scalar-relativistic PBE0 run on neutral In atom interacting with a second neutral In atom in vacuum, lowest-energy electronic solution found, vs. two non-interacting atoms (remark: not checked against measurements) finished: interaction energy (0.35 Å apart) = 9057.0 eV, interaction energy (0.4 Å apart) = 6273.5 eV, interaction energy (0.45 Å apart) = 4551.6 eV, interaction energy (0.5 Å apart) = 3394.4 eV, interaction energy (0.6 Å apart) = 1932.3 eV, interaction energy (0.7 Å apart) = 1113.6 eV
optB88-vdW//rev-vdW-DF2 run on CH₃CH₂CH(ads) → CH₃CH₂C(ads) + H(ads) on hexagonal MoSi₂(10-11) (Si termination) (remark: the same calculation in rev-vdW-DF2 missed its lab check) finished: activation barrier from the adsorbed reactant = 0.82 eV
ωB97M-V/SMD//B3LYP-D4 run on aqueous cleavage of the As-O bond of As(OH)2-OAs(OH)2 (a cluster model of the native oxide of a III-V compound of As) by acid hydrolysis with H3O⁺, associative attack at 1 molar etchant, with 3 more water molecules included explicitly (remark: this method missed its lab check; the change with temperature is unreliable; probably too high, as the hydronium must stay beside the bond) finished: Gibbs energy barrier at 80 °C (largest rise from the reactants or any minimum reached first) = 68.1 kJ/mol, log10 of the Eyring rate per bond in s⁻¹ (80 °C, 1 mol/L of etchant) = 2.8, Gibbs energy barrier at 160 °C (largest rise from the reactants or any minimum reached first) = 83.0 kJ/mol, log10 of the Eyring rate per bond in s⁻¹ (160 °C, 1 mol/L of etchant) = 2.9
CCSD(T)//ωB97X-D3(BJ) run on the gas-phase dissociation GeHEt2 → GeHEt + C2H5 (remark: not checked against measurements) finished: bond dissociation energy at 0 K = 1.99 eV
RPBE//r²SCAN+rVV10 run on otherwise clean Si(001)-2×1 in which one C atom sits in the nearest like top site that has no bond to the site, reaction H* + H* → H2(g) (recombinative desorption) at neighbouring atoms of two dimers in one row (Si-H and Si-H), 2.36 nm² surface cell (remark: not checked against measurements; a bare dimer is flat rather than buckled in some state; a state with two lone dangling bonds may have a lower, spin-polarized form; includes a rearrangement after desorption) finished: desorption energy of the gaseous product = -0.45 eV
HSE06 ΔSCF on r²SCAN geometries run on a-InGaZnO₄ (low density, 5.24 g/cc), O atom (neighbours Zn at 1.90 Å (which has 4 O), In at 2.08 Å (4 O), Zn at 2.16 Å (4 O), In at 2.23 Å (5 O); 3.98 Å from the defect) at an O vacancy (charge +2; the missing O was bonded to 3 In and 1 Zn; nearest metals In at 2.4 Å, In at 2.6 Å, Zn at 2.8 Å, In at 3.2 Å and Zn at 3.3 Å) (remark: not checked against measurements; a learned potential made the glass; includes a lasting rearrangement of the glass; without the cell's charged background, about 0.2 eV higher per unit of positive charge) finished: core-level O 1s binding-energy shift (relative to its element's mean in the defect-free film) = -0.13 eV
DFT-HSE06 run on zinc-blende SiGe (F-43m), B on Si's site next to Sb on Si's site, an ordered alloy, in its lowest form at each charge (remark: not checked against measurements) finished: change in formation energy at a hydrostatic volume change of -1.5% (charge 0) = -40 meV, change in formation energy at a hydrostatic volume change of +1.5% (charge 0) = 38 meV, change in formation energy at -2% biaxial strain in the (001) plane in the most favourable orientation (charge 0) = -76 meV, change in formation energy at +2% biaxial strain in the (001) plane in the most favourable orientation (charge 0) = 55 meV, change in formation energy at -1% strain under uniaxial stress along [110] in the most favourable orientation (charge 0) = -19 meV, change in formation energy at +1% strain under uniaxial stress along [110] in the most favourable orientation (charge 0) = 10 meV
PBEsol (partly with r²SCAN force constants) + Boltzmann transport (3- and 4-phonon and isotope scattering) run on m-zirconium dioxide, averaged over crystallographic directions (remark: not checked against measurements; the host's anharmonic force constants fit less well than usual) finished: lattice thermal conductivity at 200 K = 17.6 W/(m K), lattice thermal conductivity at 300 K = 10.7 W/(m K), lattice thermal conductivity at 400 K = 7.89 W/(m K), lattice thermal conductivity at 600 K = 5.37 W/(m K); vs experiment: thermal conductivity 7.1 W/(m K) (monoclinic, ceramic, 298 K, undoped)